DFT results

GeHf3O8 (Amm2)
functional: LAK
remark: doubtful: it includes the strain energy of another functional's geometry
ΔE<sub>f</sub>: -3.4 eV atom⁻¹

In<sub>2</sub>PAs (P-4m2)
functional: r2SCAN meta-GGA
min. optical phonon freq. at Γ (imag. as negative): 65.40 cm⁻¹

PtAgPb (Imma)
functional: EAM (force field)
remark: doubtful: it relaxed to a cell whose proportions differ from the given one's by over 8%
volume: 20 Å³/atom

intermetallic Co<sub>3</sub>Fe (C2/m)
functional: DFT (PBEsol)
calculated density: 9.118 g/cm^3
average nearest-neighbour interatomic distance: 2.440 angstrom
cell parameter a: 8.173 angstrom
b: 2.472 angstrom
unit cell dimension c: 4.260 angstrom
β angle of the conventional unit cell: 100.1 °

Y<sub>3</sub>GeN<sub>3</sub>O<sub>2</sub> (Fmm2)
functional: r2SCAN meta-GGA
volume: 13 Å³/atom

CdBe<sub>3</sub>SSe<sub>3</sub> (R3m)
functional: WC
electron effective mass: 0.87 m₀

Na2CoCrO4 (P-3m1)
functional: SevenNet-0 (machine-learned potential)
remark: without LO-TO splitting
top zone-centre optical mode: 506 cm⁻¹

VTe<sub>2</sub> (vanadium ditelluride), 2D sheet
functional: DFT (PBEsol)
remark: doubtful
electronic density of states near the Fermi level (within about 0.2 eV): 0.744 states/eV per atom
max. atomic spin moment m<sub>s</sub>: 0.424 Bohr magnetons

intermetallic Ga<sub>3</sub>Al (P4/mmm)
functional: DFT (PBEsol)
min. optical phonon freq. at Γ (imag. as negative): 46.80 cm⁻¹

spinel nickel germanate, biaxial ε<sub>∥</sub> = -0.8%, (001) plane
functional: DFT (PBEsol)
volume: 10 Å³/atom

Bi2FeAlO6 (R3), +1.5% biaxial strain in the (0001) plane
functional: B3LYP
net magnetization: 0.5 μ_B/atom

Sn<sub>4</sub>S<sub>3</sub>Se (Cmmm), biaxial ε<sub>∥</sub> = +2.25%, (001) plane
functional: DFT (PBEsol)
longest center-to-vertex distance in the S coordination polyhedron: 2.963 angstrom
strain perpendicular to the (001) plane: -1.688 %